compound & system & theory & remark & ¹¹⁵In isotropic hyperfine coupling constant [MHz] & ¹¹⁵In hyperfine interaction along the principal axis of weakest coupling [MHz] & principal hyperfine parameter A_ii of ¹¹⁵In (second largest in magnitude) [MHz] & principal hyperfine parameter A_ii of ¹¹⁵In (largest in magnitude) [MHz] \\
\hline
InGaZnO₄ (amorphous) & In atom (neighbours O at 2.06, 2.07, 2.17 and 2.21 Å; nearest metal In at 2.93 Å; 1.86 Å from the defect) with the most spin in its sphere at an O vacancy (charge +1; the missing O was bonded to 2 In and 1 Zn; nearest metals In at 1.9 Å, In at 1.9 Å, Zn at 2.9 Å, Zn at 3.4 Å and Ga at 3.6 Å) & r²SCAN & not checked against measurements; a learned potential made the glass; this method's Ga and In couplings were 30 to 70% too small in two measured radicals; the isotropic part lacks core polarization; this form is never the stable one in HSE06 & 2223 & 2136 & 2143 & 2390 \\